Calculated properties

Sc₆Sb₃AsSe₂ (C2/m, #12), (010)-oriented surface, 17.7 Å film
functional: PBEsol
density of states within about 0.2 eV of the Fermi level: 0.410 states/eV per atom

VMo (Fd3̄m, #227), (311)-oriented surface, 11.0 Å film
functional: mBEEF
density of states within about 0.2 eV of the Fermi level: 0.909 states/eV per atom

Ta₅Mo₄Ni (P4/mmm, #123), (110)-oriented surface, 9.0 Å film
functional: r²SCAN
density of states within about 0.2 eV of the Fermi level: 0.758 states/eV per atom

NiCuIn₄, (101) slab, about 7 Å thick ({111} on the underlying cubic axes)
functional: PBEsol
density of states within about 0.2 eV of the Fermi level: 0.507 states/eV per atom

CoPd₃ (I4/mmm, #139)
functional: LDA
density of states within about 0.2 eV of the Fermi level: 1.187 states/eV per atom
mean Fermi velocity: 2.877 10⁵ m/s
spin polarisation near the Fermi level: -57.08 %
largest spin moment on one atom: 1.978 μB
observed: CoPd3 (phase not stated): ordered moment = 1.92 μB (for Co, neutron diffraction)

FeCo₃ (I4/mmm, #139), (100)-oriented surface, 8.7 Å film
functional: r²SCAN
density of states within about 0.2 eV of the Fermi level: 0.711 states/eV per atom
spin polarisation near the Fermi level: -54.00 %
largest spin moment on one atom: 3.164 μB

RuCo3 (P-6m2), (11-20) surface, 7.7 Å film
functional: LDA
density of states within about 0.2 eV of the Fermi level: 1.427 states/eV per atom
spin polarisation near the Fermi level: -32.11 %
largest spin moment on one atom: 1.784 μB

AgIn, (100) slab, about 13 Å thick (on the ordered crystal's own axes), with Bi for the outermost In
functional: HSE06
density of states within about 0.2 eV of the Fermi level: 0.276 states/eV per atom

HfBiTe (R3̄m, #166), 2D sheet, 2 layers
functional: rev-vdW-DF2
density of states within about 0.2 eV of the Fermi level: 0.456 states/eV per atom

NaCl-type ThC
functional: rev-vdW-DF2
density of states within about 0.2 eV of the Fermi level: 0.475 states/eV per atom
mean Fermi velocity: 3.997 10⁵ m/s

CaIrNiP2 (I-4m2)
functional: r²SCAN
density of states within about 0.2 eV of the Fermi level: 0.589 states/eV per atom

In₃Se₂S₂ (C2/m, #12), (001)-oriented surface, 19.9 Å film
functional: r²SCAN
density of states within about 0.2 eV of the Fermi level: 0.201 states/eV per atom

Ca3Al2Si2 (Immm), (100) surface, 10.2 Å film
functional: r²SCAN
density of states within about 0.2 eV of the Fermi level: 0.719 states/eV per atom

tetragonal MnRh₂Sb, (100)-oriented surface, 8.2 Å film
functional: BLYP
density of states within about 0.2 eV of the Fermi level: 0.634 states/eV per atom
spin polarisation near the Fermi level: 24.62 %
largest spin moment on one atom: 4.183 μB

TiAl6 (C2/m), (100) surface, 14.2 Å film
functional: r²SCAN
density of states within about 0.2 eV of the Fermi level: 0.495 states/eV per atom

MgSc₄AgZn₂ (R3̄m, #166), (112̄0)-oriented surface, 7.2 Å film
functional: HSE06
density of states within about 0.2 eV of the Fermi level: 0.807 states/eV per atom